Simulation summary

CaMg2Au2 (space group I4/mmm), cadmium dopant on a magnesium site (CdMg), 1 in every 10 substituted
functional: r²SCAN-L
density of states within about 0.4 eV of the Fermi level: 0.438 states/eV per atom

Pd2Au16In9 (space group Cm), two widely spaced dopants
functional: DFT (PBEsol)
remark: doubtful: the cells may differ in a second way, such as a distortion that only some of them made, so their differences needn't come from the stated change
interaction energy of the pair (negative for attraction): -0.045 eV

WPd8 (space group I4/mmm)
functional: DFT (PBEsol)
volume: 15 Å³/atom

CsRb3Zn2Sn2 (space group Pm), gallium dopant on a zinc site (GaZn), 1 in every 8 substituted
functional: DFT (LDA)
remark: doubtful
net spin moment of the cell: 0.437 μB
largest spin moment on one atom: 0.093 μB

MgCdZn4Te6 (space group Pmm2)
functional: CAM-B3LYP
calculated widest gap near the Fermi level: 4.963 eV
calculated gap between filled and empty levels: 4.963 eV

NiAgCu5 (space group R3m), (11-20) surface, 5.2 Å film
functional: DFT (r2SCAN)
surface energy: 1.6 J/m2

PbAt2 (space group C2/m), iodine dopant on an astatine site (IAt), 1 in every 24 substituted
functional: hybrid DFT (HSE06)
remark: doubtful: it includes the strain energy of another functional's geometry
substitution energy: 0.2 eV

MgV4S8 (space group F-43m), (001) face, film thickness 14.6 Å
functional: DFT (LDA)
remark: doubtful
work function: 5.6 eV

YPd7Si2 (space group I4/mmm), neutral vacant silicon site (VSi), 30-atom cell, μ_i = μ_i(pure element)
functional: DFT (PBEsol)
defect formation energy: 3.1 eV

MnC2N2S2 (space group P-1), neutral N-on-C antisite, 28-atom cell, from the pure elements
functional: rev-vdW-DF2
defect formation energy: 0.0 eV

PbI2 (space group Cmc2_1)
functional: hybrid DFT (HSE06)
calculated band gap: 3.0 eV
experiment: PbI2 (hexagonal, P-3m1): band gap = 2.57 eV

AlSnO3 (space group P-31m), Ge substituting for Al, 1 in 6
functional: r²SCAN+D3(BJ)
substitution energy: 4.9 eV

MgHfSn2 (space group R-3m), (10-10) face, film thickness 5.7 Å
functional: optB86b-vdW
remark: doubtful
density of states within about 0.2 eV of the Fermi level: 0.604 states/eV per atom

Ta2BSe2 (space group R-3m), 2D sheet, layer number N = 1
functional: rev-vdW-DF2
work function: 5.3 eV

CuGa2PSeS (space group C222_1)
functional: DFT (PBEsol)
hole mass (harmonic mean over directions): 0.194 m_e
shear modulus (Hill average): 38.72 GPa
Young's modulus (Hill average): 100.1 GPa
highest zone-centre vibration of the computed cell: 365.4 cm⁻¹
energy of mixing from CuGa2PSe2 and CuGa2PS2 in the I-4m2 structure: -0.659 meV/atom
Poisson's ratio (Hill average): 0.293

Mg2GeO4 (space group Pbam)
functional: DFT (PBEsol)
lowest optical phonon at the zone centre (negative if imaginary): 107.5 cm⁻¹

tetragonal BaWO4, silver dopant on a tungsten site (AgW), 1 in every 8 substituted
functional: TASK
remark: doubtful: the run may have ended in a false, metastable or unconverged electronic or spin state
largest spin moment on one atom: 0.565 μB

Mg3GaAlN4 (space group Cc), cobalt dopant on an aluminum site (CoAl), 1 in every 4 substituted
functional: hybrid DFT (HSE06)
substitution energy: 3.4 eV

Ca2Cu4SiAs3 (space group P-4m2)
functional: DFT (PBEsol)
volume: 17 Å³/atom

TiTaSn4 (space group I4/mcm), Bi substituting for Ta, 1 in 4
functional: DFT (PBEsol)
substitution energy: 1.1 eV

CuBC4N4 (space group P-43m), chlorine dopant on a carbon site (ClC), 1 in every 16 substituted
functional: SevenNet-0 (machine-learned potential)
substitution energy: 2.5 eV

La3ScO (space group Pm-3m), neutral vacant lanthanum site (VLa), 35-site supercell
functional: r²SCAN+SOC
density of states within about 0.4 eV of the Fermi level: 1.007 states/eV per atom

SrCa2Mg2Ga2 (space group R-3m), (11-20) face, film thickness 12.1 Å
functional: r²SCAN+SOC
density of states within about 0.2 eV of the Fermi level: 0.566 states/eV per atom

MnAlSi (space group P4/nmm)
functional: DFT (LDA)
remark: doubtful: it includes the strain energy of another functional's geometry
energy of formation: -0.3 eV/atom

Ti3Ru2NiGa2Al (space group Amm2)
functional: PET-OMat-S (machine-learned potential)
volume: 15 Å³/atom

MgH2OCl2 (space group Pnma), (001) face, film thickness 5.6 Å
functional: DFT (PBEsol)
ionization energy: 5.9 eV

Ba3Sr2Pt, thin (100)-oriented layer, ≈9-Å-thick layer with the outermost Ba substituted by La, indices in the ordered crystal's lattice basis
functional: hybrid DFT (HSE06)
work function: 2.8 eV

FeMnPtPd2Ni3 (space group Pm)
functional: hybrid DFT (HSE06)
remark: doubtful: the cell isn't fully relaxed
net moment: 1.4 μB/atom

GeSi5 (space group R32)
functional: HISS
calculated smallest direct gap: 1.825 eV

Zr6Al2InN3 (space group Cmcm)
functional: DFT (r2SCAN)
volume: 17 Å³/atom

Pb3GeSe4 (space group C2/m)
functional: r²SCAN+rVV10
shear modulus (Hill average): 12.18 GPa
Young's modulus (Hill average): 31.33 GPa
Poisson's ratio (Hill average): 0.287

zinc blende InAs (space group F-43m), sodium dopant on an indium site (NaIn), 1 in every 16 substituted
functional: DFT (r2SCAN)
substitution energy: 2.0 eV